Calculated properties

- clean Si(001)-2×1, band of the scissor of PH2 bonded to Si (one mode per cell) at the reacting site after the step PH3(g) → PH2* + H* (at the two atoms of one dimer (bare Si and bare C)), 2.4 nm² cell: PBEsol (remark: not checked against measurements; the product may have lower forms; rough, from few k-points) integrated IR absorption intensity per cell, summed over both in-plane polarisations 10 km/mol